formula  space group  system  functional  remark  result
PbCdSSe  P3m1  (11-20) surface, 8.1 Å film  GGA-PBE  -  ionization potential 5.38 eV
(010) ordered Ga₀.₂Al₀.₈As surface  Cm  d_slab = 4.0 Å  GGA-PBE  -  CBM depth below vacuum 3.66 eV
Al1 As1 P1 Tl1  R3m  titanium on the thallium site (TiTl) (next to 1 As and 3 P), 1/8 substitution  GGA-PBE  -  M_tot per cell 0.926 μ_B; maximum atom-resolved spin moment 0.499 μ_B
PdCuSi4  R-3m  -  GGA-PBE  -  average volume per atom 15.7 Å^3/atom
ordered GaTe₀.₅S₀.₅  -  isolated sheet  HSE  doubtful  CBM depth below vacuum 3.50 eV
ordered In₀.₈₇₅Al₀.₁₂₅As₀.₇₅Sb₀.₂₅  Pm  neutral indium vacancy (VIn) (site 1 of 7), 32-atom host supercell, chemical potentials taken from the elemental phases  PET-MAD-S 1.6 (machine-learned potential)  -  defect formation energy 3.63 eV
Ge1 N4 Sn2  P2₁/m  -  WC  doubtful: it includes the strain energy of another functional's geometry  formation enthalpy 0.15 eV/atom
C15 ZrV2  Fd-3m  -  rSCAN  doubtful  D(E) averaged from about 0.4 eV below to about 0.4 eV above E_F 1.791 states/eV per atom